LDA gives Al4NP3 (space group P3m1) an electron band mass of 0.20 m_e. PBEsol predicts that aluminum oxide (space group Cmc21) (+2% biaxial strain parallel to (001)) has an E_strained − E_unstrained of 7.404 meV atom⁻¹ and an average in-plane stress (σxx + σyy)/2 (tensile > 0) of 4.653 GPa. HSEsol predicts that Na2WOCl5 (space group I4mm) has an electronic DOS in a window of about ±0.2 eV centered on the Fermi energy of 0.333 states/eV per atom. HSE06+D3(BJ) predicts that Zr3TiP2S4 (space group Pm) has an E_form of -1.7 eV per atom. PET-OMat-S (machine-learned potential) predicts that LiBaTlSb2 (space group I-4m2) (remark: without LO-TO splitting) has a highest Γ-point phonon frequency of 204 cm^-1. GFN1-xTB (tight binding) predicts that wurtzite InN (space group P63mc) (-0.8% uniaxial strain along [11-20]) has a lowest zone-center optical phonon frequency (negative if imaginary) of 67.77 cm^-1. PBEsol predicts that FeCoSi2 (space group P4/mmm) has a polycrystalline longitudinal sound velocity of 6.984 km s⁻¹, a polycrystalline transverse sound velocity of 3.185 km s⁻¹ and a Debye temperature (elastic) of 490.7 K. r2SCAN gives Na2YBiO4 (space group P2/m) (at 7.5 GPa) a longest Bi–neighbour distance in the first coordination sphere of 2.364 Å and a dilatation ΔV/V of -7.646 %. SCAN predicts that TiIrCoAl (space group F-43m) has an atomic volume of 13 Å^3/atom. PBEsol0 predicts that InMnGaF6 (space group P312) has an atomic volume of 16 Å^3/atom. r2SCAN predicts that Ta3NbW2C3 (space group P3m1) has a basal-plane ρe-ph at 300 K of 21.52 μΩ·cm, a phonon contribution to the c-axis resistivity at 300 K of 23.30 μΩ·cm, an electron-phonon coupling strength λ of 0.379 and an electron MFP at 300 K of 7.292 nm. r2SCAN predicts that HfRu2B2 (space group I4/mmm) (at a pressure of 12 GPa) has an atomic volume of 12 Å^3/atom. PET-MAD-S 1.6+D3(BJ) (machine-learned potential) gives Cs2Na2OAt2 (space group I4/mmm) a lowest zone-center optical phonon frequency (negative if imaginary) of -75.22 cm^-1. SevenNet-0 (machine-learned potential) predicts that MgAl2GeN4 (space group I-42m) has a single-crystal elastic constant C44 of 131.3 GPa, a νH of 0.279, a polycrystalline longitudinal sound velocity of 8.710 km s⁻¹, a polycrystalline transverse sound velocity of 4.822 km s⁻¹ and a Debye temperature (elastic) of 712.5 K. PBEsol gives PtAl5 (space group C2/m) a mean distance d_avg of the 12 nearest atoms from the Pt site of 2.773 Å. In the lab, unstrained SrF2 (cubic, Fm-3m) shows a thermal conductivity of 8.3 W/(m K) (single crystal, 300 K). PET-MAD-S 1.6 (machine-learned potential) predicts that fluorite-type strontium fluoride ([001]–[110] shear strain: +3%) has an average κL at 300 K of 8.218 W/(m·K) and a directionally averaged lattice thermal conductivity at 300 K without isotope scattering of 8.229 W/(m·K).